Calculated properties

Mg2CdZnTe4 (Cm) (-1% uniaxial strain along [001]) was studied in HSE, where its calculated band gap equals 2.30 eV. Within TPSSh, VF4 (P21/c) (spins alternating (001) planes) is found to have a calculated band gap of 2.72 eV. Within PBEsol+DMFT, MnNiGe (P63/mmc) is found to have a calculated band gap of 0.00 eV. Within r²SCAN, Y4P3Bi (Pm-3m) (at 1 GPa) is found to have a calculated band gap of 0.00 eV.